DFT results

compound	functional	remark	bond dissociation energy (BDE) at 0 K [eV]
the gas-phase dissociation RhH(OAc)2 → Rh(OAc)2 + H	ωB97M-V//ωB97X-D3(BJ)	not checked against measurements	2.50
Nb–NH2 bond cleavage in gas-phase Nb(NH2)	r2SCAN-D4//ωB97X-D3(BJ)	not checked against measurements	3.76
gas-phase dissociation TiPhCl3 → TiPhCl2 + Cl	r2SCAN-D4//ωB97X-D3(BJ)	not checked against measurements	4.45
MoOClBr → MoClBr + O (gas phase)	B2GP-PLYP-D3(BJ)//ωB97X-D3(BJ)	not checked against measurements	6.89